Calculations on a surface P atom (bonded to In, and to 3 O of the adsorbate; 0.5 Å above the adsorbate-free surface's top heavy atom) beside reacted RuO4 (split into O3Ru (on In and P) and O (on In and P)) on clean InP(110) surface (coverage 0.68 per nm²) with r2SCAN on r2SCAN+rVV10 geometries (remark: other products may be lower) yield a ground-state partial charge on P from Bader analysis of 2.54 e and a Bader atomic charge q(P) in the core-hole final state, hole charge counted of 2.33 e.

Calculations on the gas-phase adduct of SiCl₃OH with H₂O preceding protonolysis to SiCl₂(OH)₂ and HCl (singlet) with PW6B95-D3(BJ)//ωB97X-D3(BJ) (remark: not checked against measurements) yield an enthalpy relative to the separated reactants at 298 K of -28.5 kJ/mol.

Calculations on MoOF₄ + Zn(C₂H₅)₂ → MoO(C₂H₅)F₃ + Zn(C₂H₅)F (gas-phase ligand exchange) with PBE0-D3(BJ)//ωB97X-D3(BJ) (remark: not checked against measurements) yield an enthalpy change from reactants to products at 298 K of -12.0 kJ/mol.

With PBEsol ΔSCF on r2SCAN+rVV10 geometries, we obtain for a C atom (in C6H16HfN2; bonded to 3 H and C; one of 2 alike) of the adsorbed product of the step O-H* + O-Hf(NEtMe)3* → (O)2Hf(NEtMe)2* + HNEtMe (earlier: Hf(NEtMe)4 binds at O-H and loses NEtMe as HNEtMe) on a-HfO₂ functionalized with OH at 6.7 groups/nm² (coverage 0.84 per nm²) (remark: not checked against measurements; one small patch, and a learned potential made the glass; the product may have lower forms) a C 1s CLS (ref.: C bonded to 3 H and 1 C in gaseous Hf(NMeEt)4) of -0.85 eV.

With RPBE on r2SCAN geometries, we obtain for Fe diffusion via vacancies in AlTi₂N in P6₃/mmc (on Al's site, paired with a vacancy of Al) (remark: the same calculation in r2SCAN missed its lab check) an extrinsic diffusion activation energy (fixed vacancy concentration) of 0.79 eV.

Calculations on a polar o-phase (Pca21) Hf₀.₅Zr₀.₅O₂ (100) film with 6 layers of metal ions and vacuum on both sides (polar axis c, Hf and Zr in alternate planes, 1×2 cell, bare, doped with 1 Zn for Hf and 1 O vacancy per 51 Å² cell, dopants in the second cation layer at the face with the lower vacuum level before doping) with one-shot HSE06 on r2SCAN+rVV10 orbitals and geometries (remark: not checked against measurements; the k-mesh can miss a band edge) yield an ionisation energy at the face with the higher vacuum level before doping of 8.37 eV, an IP at the lower-vacuum-level face (pre-doping) of 8.58 eV, an EA on the side with the higher vacuum level before dopant incorporation of 2.98 eV, an EA of the face with the lower vacuum level before doping of 3.19 eV and a theoretical E_gap (counting any surface states) of 5.39 eV.

Calculations on an O atom (neighbours In at 2.06 Å (which has 5 O), Zn at 2.07 Å (5 O), In at 2.19 Å (6 O), In at 2.55 Å (6 O)) in amorphous InGaZnO₄ generated with a cooling rate of 3 K/ps (defect-free, quenched sample 6) with LAK ΔSCF on r2SCAN geometries (remark: not checked against measurements; a learned potential made the glass) yield an O 1s core-level shift (CLS) from the mean O binding energy in the pristine film of -0.68 eV.

With CCSD(T)//ωB97X-D3(BJ), we obtain for the protonolysis reaction InCl₃(g) + CH₃SH(g) → In(CH₃S)Cl₂(g) + HCl(g) (remark: the same calculation in ωB97M-V missed its lab check on activation energies; the saddle lies below the separated products; its basis overbinds saddles with such heavy atoms, so the barrier is probably too low) a Δ‡H at 298 K (singlet PES, referenced to separated reactants) of -8.5 kJ/mol.